DFT results

At the r²SCAN+rVV10 level, the reaction TiCl4 → TiCl3* + Cl* (dissociative adsorption) on bare anatase TiO2(101) (slab area 1.16 nm² per cell) (remark: charges from the smooth valence density) shows a Q_Bader (gas-derived atoms, transition state) of -0.08 e and an adsorbed-product Bader charge summed over the atoms from the gas of -0.03 e.
According to optB88-vdW//rev-vdW-DF2, the reaction H2* + Cl* → HCl* + H* on Ir(111) precovered with 7.8 Cl per nm² (1.03 nm² cell) (remark: the same calculation in rev-vdW-DF2 missed its lab check on clean surfaces' barriers; the layer rearranges into a higher form than its reference, and a lower one may exist; the search may have missed a lower arrangement of the layer) has a transition-state energy relative to the separately adsorbed reactants of 0.42 eV and a reverse activation energy relative to the separately adsorbed products of 0.56 eV.
According to RPBE//rev-vdW-DF2, the reaction Al(CH3CH(CH2)CH3)3* → Al(CH3CH(CH2)CH3)2* + CH3CH(CH2)CH3* on Al/Ni-terminated NiAl(110) precovered with 3.0 (EtCp) per nm² (1.64 nm² cell) (remark: only an estimate, as no saddle converged) has an E_TS relative to the gas-phase reactant of 4.29 eV.
At the HSE06-D3(BJ) on r²SCAN+rVV10 geometries level, a SnSSe (Se-Sn-S from the bottom) on PtSe2 bilayer with the top layer displaced halfway from the AbC AcB toward the AbC BaC stacking (sites labeled bottom to top, uppercase for anions and lowercase for cations, strained to the same lattice parameter) (remark: not checked against measurements; sensitive to the layer spacing, which this method didn't relax) shows a relative stacking energy (AbC AcB set to zero) of 26.68 meV per unit cell.
According to GGA-PBEsol, antipolar o-ZrO2 (Pbca) with 3.12% of cation sites occupied by Ba and 6.25% by Nb (zero stress, one Zr29Nb2BaO64 special quasirandom structure (SQS)) (remark: not checked against measurements) has a shortest pseudocubic lattice parameter of 5.036 angstrom, an intermediate-length cell edge in the pseudocubic setting of 5.089 angstrom and a longest pseudocubic lattice constant of 5.261 angstrom.
At the r²SCAN level, a Ga atom (bonded to 5 O; 3.95 Å from the defect) at an O vacancy holding two H (charge +2; as one H on metal and a hydroxyl; the missing O was bonded to 3 Ga and 1 Zn; nearest metals Ga at 1.8 Å, Ga at 2.0 Å, Ga at 2.4 Å, Zn at 2.7 Å and Ga at 3.5 Å) in amorphous 1:4:1 indium-gallium-zinc oxide (remark: such values missed their lab check; a learned potential made the glass) shows a gallium-71 quadrupolar coupling C_Q of 17.2 MHz and an EFG asymmetry parameter η of 0.54.
According to LAK on r²SCAN geometries, a Ga atom (bonded to 4 O; 3.51 Å from the defect) at an O vacancy (charge +2; the missing O was bonded to 4 In; nearest metals In at 2.3 Å, In at 2.4 Å, In at 2.5 Å, In at 2.6 Å and Ga at 3.5 Å) in amorphous 3:1:2 indium-gallium-zinc oxide (remark: such values missed their lab check; a learned potential made the glass; the sign means little, as η is near 1) has a gallium-71 quadrupolar coupling C_Q of 15.1 MHz.
At the r²SCAN level, an O atom (bonded to 2 Ga and 1 Zn; 3.51 Å from the defect) at interstitial H (charge +1; as a hydroxyl; nearest metals Zn at 2.5 Å, Ga at 2.5 Å, Ga at 2.5 Å, Ga at 2.6 Å and Zn at 2.8 Å) in amorphous Ga-Zn-O with Ga:Zn = 1:1 (remark: not checked against measurements; a learned potential made the glass; includes a lasting rearrangement of the glass; without the cell's charged background, about 0.2 eV higher per unit of positive charge; with the core hole its sign may differ) shows an initial-state O 1s core-level binding energy shift relative to the O average in the defect-free film of 0.13 eV and an initial-state ΔBE(O 1s) vs. the same atom without the defect of -0.07 eV.
According to r²SCAN on r²SCAN+rVV10 geometries, a C atom (in C5HF6O2; bonded to H and 2 C, and to 2 Ta of the surface) of reacted hexafluoroacetylacetone (enol) (split into C5HF6O2 (on Ta) and H (on Ta)) on bare θ-TaN(0001), ending in Ta (surface coverage 1.12 nm⁻²) (remark: the surface is metastable, as it has a lower form; other products may be lower) has an initial-state Bader charge of C (no core hole) of -0.38 e, a final-state Bader charge of C, including the core-hole charge of -1.18 e and a ΔN_Bader of the adsorbate (core-hole state minus ground state, overestimates charge transfer) of 0.73.
At the PBEsol ΔSCF on r²SCAN+rVV10 geometries level, a C atom (in C9H17N2Zr; bonded to 3 H and N; one of 4 alike) of reacted ZrCp(NMe2)3 (split into C9H17FN2Zr (with F from the slab, with no bond to the surface) and C2H6N (on Si)) on (101) facet of SiO2 in the α-cristobalite phase capped with 4.9 F per nm² (surface coverage 0.61 nm⁻²) (remark: its lab check passed, but had no case like this; other products may be lower) shows a C 1s BE (vs. E_vac of the adsorbate-free surface, one-point calibration to experiment) of 291.21 eV.
According to RPBE, OH on Pt(111) with one fcc-hollow O per four surface Pt atoms in a (2×2) arrangement (adsorbed without dissociation, 0.94/nm²) has a min. d(O–Pt), adsorbate O to surface Pt of 2.00 angstrom.
According to HSE06 on r²SCAN geometries, a Zn atom (bonded to 4 O; 2.93 Å from the defect) at interstitial H (charge -1; as H on metal; nearest metals Zn at 1.6 Å, Zn at 1.7 Å, Ga at 2.5 Å, Zn at 2.9 Å and Zn at 2.9 Å) in amorphous Ga-Zn-O with Ga:Zn = 1:2 (remark: such values missed their lab check; a learned potential made the glass; usually not the lowest form at this charge; includes a lasting rearrangement of the glass) has a ⁶⁷Zn NMR quadrupolar coupling parameter C_Q of 14.3 MHz.
At the r²SCAN level, an O vacancy with added H near the interface of amorphous HfO2 on amorphous In2O3 (0.0 Å into the amorphous HfO2 from interface 1) (remark: one site in one model; the defect moves or rebonds away from this site; a lower structure may be missing; the passivant doesn't stay bonded at the defect; its depth differs with its charge; not checked against measurements) shows a passivation energy with respect to molecular H2 for E_F at midgap of amorphous In2O3 (exothermic < 0) of -1.70 eV.
According to r²SCAN+rVV10, the reaction Zn-O + NH3 → Zn-NH2 + H-O of one molecule with one Zn-O bond in amorphous InGaZnO4 network (min. found across such bonds) (remark: this method missed its lab check on reaction energies; a learned potential made the glass; the search is unsure in glasses with a metal; the attacked bond doesn't fully break) has an E(product) − E(empty glass) − E(free molecule) of -0.43 eV.
At the r²SCAN level, Bi replacing Mo in MoSi2 (I4/mmm) (remark: not checked against measurements; may not be converged with the cell's size) shows a heat of solution of bismuth (references: bulk Bi and bulk Mo) of 8.61 eV.
According to PBEsol on r²SCAN geometries, Ag diffusing by the vacancy mechanism in IrSi (Pnma) (Ir sublattice, paired with V_Ir, lattice parameters b < a < c) (remark: not checked against measurements; an upper bound; activation energies built on it missed their lab check) has a diffusion barrier along [010] of 3.16 eV, an upper limit of the migration energy within the (001) plane of 3.55 eV, an upper-bound activation energy for migration in three dimensions of 3.59 eV and a highest transition-state energy among the impurity hops, referenced to the ground-state impurity–vacancy complex of 2.52 eV.
According to r²SCAN, interstitial Al in β-Ga2O3 (C2/m) (charge +3) has an Al self-force constant along the softest principal axis of 18.6 eV/Å², an intermediate principal value of the onsite force-constant tensor Φ_ii of the aluminum atom of 22.0 eV/Å² and an Al self-force constant along the stiffest principal axis of 24.7 eV/Å².
According to r²SCAN, C on Si's site next to C on Si's site in 4H-SiC (P63mc) (4H polytype, charge +1, C1 symmetry, local vibrational mode: the 5th highest of 5, in a phonon gap) (remark: its lab check passed, but had no case like this) has a harmonic vibrational frequency of 675 cm-1 and a harmonic frequency with both ¹²C atoms of the defect replaced by ¹³C of 671 cm-1.
At the HSE06 ΔSCF on r²SCAN+rVV10 geometries level, an N atom (bonded to H and 2 Si, and to Hf of the surface) of intact adsorbed SiMe3(NHSiMe3) on amorphous HfO2 bearing 6.7 fluorine atoms per square nanometer (surface coverage 0.84 nm⁻²) (remark: not checked against measurements; one small patch, and a learned potential made the glass; the surface is metastable, as it has a lower form) shows a ΔBE(N 1s) relative to N bonded to H and 2 Si in gas-phase SiMe3(NHSiMe3) of 0.99 eV.
According to r²SCAN on r²SCAN+rVV10 geometries, an unsupported 8-cation-layer Hf0.5Zr0.5O2 (112) slab cleaved from the tetragonal P42/nmc phase (cations ordered in alternating Hf and Zr planes, 1 NH3 added to each face of the 37 Å² surface cell, Miller indices for a 3.6 × 3.6 × 5.2 Å cell) (remark: not checked against measurements) has an energy of the parent bulk crystal relative to the bulk monoclinic (P21/c) phase of 114.1 meV per cation.
At the HSE level, Sn replacing Al in MgAl2O4 spinel (remark: a charge may not be stable; the host's gap may be too narrow; this method missed its lab check) shows a transition level (-/3-) above E_v of 7.15 eV and a transition level (-/3-) below E_c of 0.04 eV.
At the HSE06-D3(BJ)//r²SCAN+rVV10 level, the etch step (*GeH)(*Si)2Si(OH) + H2O(g) → (*GeH)(*Si)Si(OH)2 + *SiH (H2O breaking the Si-Si back bond) on Si0.5Ge0.5(100)-2×1 with one H saturating the dangling bond of each dimer atom (reacting Si initially bonded to O (1.66 Å), Si (2.35 Å), Si (2.36 Å) and Ge (2.47 Å), breaking the 2.36 Å bond, cell area 1.22 nm²) (remark: not checked against measurements; one random arrangement of the alloy) shows a binding energy of the reactant to the surface (negative if bound) of -0.48 eV and a reaction energy from separated reactants to product of -0.31 eV.
At the r²SCAN+rVV10//rev-vdW-DF2 level, CH3OH(ads) → CH3O(ads) + H(ads) on MeCp-covered Ru(0001) (1.9 MeCp/nm²) (cell cross-section 1.59 nm^2) (remark: the same calculation in rev-vdW-DF2 missed its lab check on clean surfaces' barriers; any barrier to entering the layer is left out) shows an E_TS relative to the gas-phase reactant of -0.07 eV.
At the r²SCAN ΔSCF on r²SCAN+rVV10 geometries level, a Si atom (in C5H16NSi2; bonded to N and 2 C, and to N of the surface) of reacted SiMe3(NHSiMe3) (split into C5H16NSi2 (on Al and N) and CH3 (on Al)) on bare AlN(10-10) (coverage 0.59 per nm²) (remark: not checked against measurements; other products may be lower) shows a ΔBE(Si 2p3/2) relative to Si bonded to N and 3 C in gas-phase SiMe3(NHSiMe3) of 0.37 eV, an initial-state part of the Si 2p3/2 shift (relative to Si bonded to N and 3 C in gaseous SiMe3(NHSiMe3)) of 1.57 eV and a final-state (screening) part of the Si 2p3/2 shift (relative to Si bonded to N and 3 C in gaseous SiMe3(NHSiMe3)) of -1.20 eV.
According to HSE, an interstitial Pd atom in cubic SrTiO3 (remark: a lower state may be missing; this method missed its lab check on levels) has an emission linewidth at 300 K for hole capture by the +1 charge state of 0.74 eV.
At the LAK with a full core hole on r²SCAN geometries level, an O atom (neighbours Ga at 1.87 Å (which has 4 O), Ga at 1.88 Å (4 O), In at 2.15 Å (5 O); 1.97 Å from the defect) at an O vacancy (charge 0; the missing O was bonded to 3 In and 1 Ga; nearest metals In at 1.7 Å, In at 2.0 Å, Ga at 2.2 Å, In at 2.7 Å and Ga at 3.3 Å) in amorphous In-Ga-O with In:Ga = 2:1 (1 eV broadening, energies calibrated against the measured ZnO peak) (remark: such values missed their lab check; a learned potential made the glass; includes a lasting rearrangement of the glass) shows an O K-edge absorption onset at a cross section of 0.25 Mb of 532.43 eV, an E_centroid (O K-edge XAS, 528–548 eV) of 538.76 eV, an energy of the 1st of 2 peaks in the oxygen K-edge X-ray absorption spectrum of 534.5 eV and an energy position of oxygen K-edge XANES peak 2 of 2 of 540.5 eV.
At the r²SCAN level, a complex of an interstitial Be atom and Mg replacing Ga in wurtzite GaN (charge state +1, Cs symmetry) shows a mean separation of the defect's beryllium atom from 3 neighbouring nitrogen atoms of 1.678 angstrom and a net μ_spin of 0 μ_B.
At the ωB97X-D3(BJ) level, the protolysis WOF4 + (CH3)3CNH2 → WO((CH3)3CNH)F3 + HF (gas phase) shows a ΔS‡(298 K, 1 bar) relative to separated reactants on the singlet surface of -160.6 J/(mol K) and a ZPE contribution to ΔH‡ relative to the separated reactants on the singlet surface of -2.9 kJ mol⁻¹.
At the r²SCAN ΔSCF level, a Ga atom (with a share of the trapped electrons; neighbours O at 1.88, 1.91 and 1.96 Å; nearest metal Zn at 2.36 Å; 3.47 Å from the defect) at interstitial H (charge -1; as a hydroxyl; nearest metals Zn at 2.2 Å, Ga at 2.6 Å, Ga at 2.7 Å, Ga at 2.8 Å and Ga at 2.9 Å) in amorphous Ga-Zn-O with Ga:Zn = 5:1 (remark: not checked against measurements; a learned potential made the glass; metals trap two of the electrons; includes a lasting rearrangement of the glass; without the cell's charged background, about 0.2 eV higher per unit of positive charge) shows a XPS chemical shift ΔE_b of the Ga 2p level relative to its mean in the defect-free film of -0.54 eV.
At the RPBE on r²SCAN geometries level, Bi diffusing by the vacancy mechanism in ZrN (Fm-3m) (occupying the N lattice site, associated with a missing N atom) (remark: not checked against measurements) shows a vacancy–solute binding energy, positive for attraction of 0.18 eV.
According to rev-vdW-DF2, a single Ir_Si defect 0.4 Å beneath the Si-terminated TaSi2(10-12) surface has a vertical offset of Ir above the highest atoms of the clean substrate of -0.30 angstrom, a displacement Δr of Ir from its nominal lattice site of 0.22 angstrom, a minimum Ir–Si interatomic distance of 2.46 angstrom, a minimum Ir–Ta interatomic distance of 2.63 angstrom, a partial charge on Ir from Bader analysis of -1.15 e and a Δr_max (host atoms) of 0.52 angstrom.
At the optB86b-vdW on r²SCAN geometries level, an interstitial Cd atom in Ti2CN (I41/amd) (chemically ordered alloy) (remark: not checked against measurements; it pushes an atom of N off its site) shows a Cd defect formation energy (reference: elemental bulk Cd) of 11.56 eV.